## C incorporated into Al18Ga30N48
HSE (32% exact exchange) results
excess energy over the unstrained binary constituents: 9 meV per cation

## Ge defect in Al38Ga8In2N48 (+0.6% strain)
HSE (32% exact exchange) results
excess energy over the unstrained binary constituents: 28 meV per cation